Task: estimate the HSE06-D3(BJ)//r2SCAN+rVV10 result for the reaction Al-O-H* + LaCp3 → Al-O-La(C5H5)2* + CpH (next cycle's ligand exchange; following O-H* + AlMe3 → O-AlMe2* + CH4 and then O-AlMe2* + H2O → O-AlMe(OH)* + CH4 and then O-AlMe(OH)* + H2O → O-Al(OH)2* + CH4; the grafted Al is bonded to one O and one OH of the surface) on α-cristobalite SiO₂(101) slab with 4.9 single Si–OH groups per square nanometer of surface (1.63 nm² supercell) (remark: r2SCAN+rVV10 missed its lab check on barriers; the reference surface relaxed to a lower form; the starting fragment isn't quite the equation's).
Answer: activation energy E_a measured from the adsorbed state 0.54 eV, transition-state energy relative to the separated reactants -1.05 eV, reverse barrier height measured from the adsorbed product state 0.74 eV and maximum rise in energy from any state to a later one on the full reaction and desorption profile 0.86 eV